Computed values

| Formula | Symmetry | Theory | Result |
|---|---|---|---|
| Ag2Au2Bi | #12 | DFT (r2SCAN) | Bi 6p orbital occupancy per atom 3.5; occupied Bi 6p band center relative to the Fermi level -3.71 eV |
| AuSc6O12 | #148 | DFT (r2SCAN) | resistivity–mean free path product along the worst axis 99.4 ×10⁻¹⁶ Ω m²; spin polarization of the current -100 % |